Compound	Space group	Case	Theory	Result
HfSnSSe3	P1	Sb substituting for Se (site 2 of 3), 1 in 18	rVV10	lattice constant a 6.681 Å; lattice parameter b 7.242 Å; c lattice constant 7.185 Å; lattice volume change on a per-atom basis 2.240 %
MgMoRh2	P4/mmm	Cd substituting for Mg, 1 in 8	HSE06	substitution energy 0.66 eV
Se2 Ta5	-	two-dimensional crystal	MS0	WF 3.87 eV
Hg1 Se2 Zn1	Pmn2_1	-	HSE06	calculated maximum gap around the Fermi energy 0.890 eV; calculated HOMO-LUMO gap 0.890 eV